Calculated properties

compound & system & theory & remark & reactant-state energy relative to the separated neutral dangling bond, H2 gas molecule and hole at the top of the GaN valence band [eV] \\
\hline
dangling bond on an N atom bonded to three Ga, near SiO2/polar-GaN interfaces & 1.0 Å into the GaN from interface 2, the N face, (000-1), of GaN against SiO2, total charge +1, reaction: N-H + H on an anion → bare N + H2 & HISS & one path at one site in one model; not checked against measurements & -5.29 \\